Calculated properties

Formula, Space group, measured, Functional, Calculated energy gap [eV]
NbHgO3, "Pm-3m, No. 221", -, r2SCAN, 0.00
Zr4Sc3CsN8, "P3m1, No. 156", -, r2SCAN, 0.00
InZn8Na6RbF24, "R3, No. 146", -, HSE06, 4.35
InPO4, "I4_1/amd, No. 141", InPO4 (Cmcm): band gap = 3.8 eV, r2SCAN+rVV10, 4.02